r2SCAN+U gives CaNi3O6 (No. 176) a mean surface energy of the equilibrium shape of 1.08 J/m², a flatness of the equilibrium shape of 1, a sphericity of the equilibrium shape of 0.94 and a formation energy of a 5 nm particle of -1.316 eV per atom.
r2SCAN+rVV10 gives Cu5Ga3Te6I2 (No. 217) a mean surface energy of the equilibrium shape of 0.50 J/m², a flatness of the equilibrium shape of 1, an elongation of the equilibrium shape of 1, a sphericity of the equilibrium shape of 0.93 and a formation energy of a 5 nm particle of -0.178 eV per atom.